We ran DFT (r2SCAN) on BaMgZnGa2 (space group F222) and found that its cell parameter a is 6.502 Å, its unit-cell parameter b is 11.17 Å, its c-axis lattice parameter is 19.54 Å, its density ρ is 5.145 g/cc and its mean nearest-neighbour distance is 2.824 Å. We ran CHGNet 0.3.0 (machine-learned potential) on Sr3Ca3HfO8 (space group C2/m) (-2% uniaxial strain along [001]) and found that its energy difference ΔE with respect to the unstrained lattice is 2.345 meV per atom and its uniaxial stress σ (positive in tension) is -2.313 GPa. We ran hybrid DFT (HSE06) on SrMg2P2 (space group I4/mmm) and found that its me* is 0.28 m_e. When ordered InP0.2As0.6Sb0.2 (space group Imm2) is calculated with PET-OMAD-S (machine-learned potential), the K0 is 53 GPa. We ran HISS on rhombohedral Gd6UO12 (remark: doubtful) and found that its hole effective mass mh* harmonically averaged over directions is 1.943 m_e. We ran hybrid DFT (HSE06) on Mg2AlBiO6 (space group R3) (+0.8% isotropic strain within the (0001) plane) and found that its me* is 0.43 m_e. In experiments on unstrained Bi2O3 (phase not stated), the band gap is 2.8 eV (300 K, direct). We ran revTPSS on epsilon-Bi2O3 (+2% strain along the [100] axis, no transverse cell relaxation) and found that its calculated Eg is 2.32 eV. We ran DFT-PBEsol on Sc4AsTe2Se (space group I4/mmm) and found that its calculated Eg is 0.00 eV.